Calculated properties

[r2SCAN+rVV10] CaSbO2Cl (P21/m): mass density = 4.07 g cm⁻³, formation energy ΔEcp relative to the most competing phases = -40 meV/atom, energy of cohesion = 4.74 eV per atom
[r2SCAN+rVV10] BiNaS₂ (R3̄m): mass density = 5.26 g cm⁻³, formation energy ΔEcp relative to the most competing phases = -96 meV/atom, energy of cohesion = 3.34 eV per atom
[r2SCAN+rVV10] Ba5Nb2O9(O2) (C2/c): mass density = 6.07 g cm⁻³, formation energy ΔEcp relative to the most competing phases = -8 meV/atom, energy of cohesion = 6.15 eV per atom
[r2SCAN+rVV10] Cl₃KMn (Pnma): mass density = 2.81 g cm⁻³, formation energy ΔEcp relative to the most competing phases = -22 meV/atom, energy of cohesion = 3.61 eV per atom [measured: Cl3KMn (tetragonal perovskite): density 2.67 g/cm³ (flotation in toluene)]
[r²SCAN] Ti₄V₃ (R3̄m): mass density = 5.04 g cm⁻³, formation energy ΔEcp relative to the most competing phases = 22 meV/atom, energy of cohesion = 4.67 eV per atom, DOS at EF = 0.98 per eV per atom
[r²SCAN] tetragonal FLaO: mass density = 5.97 g cm⁻³, formation energy ΔEcp relative to the most competing phases = -58 meV/atom, energy of cohesion = 6.71 eV per atom [measured: FLaO (phase not stated): density 6.02 g/cm³]
[r²SCAN] Au₂BaSe₄Si (I222): mass density = 6.53 g cm⁻³, formation energy ΔEcp relative to the most competing phases = 7 meV/atom, energy of cohesion = 3.82 eV per atom
[r2SCAN+rVV10] RbK2TbV2O8 (P-3m1): mass density = 3.99 g cm⁻³, formation energy ΔEcp relative to the most competing phases = 3 meV/atom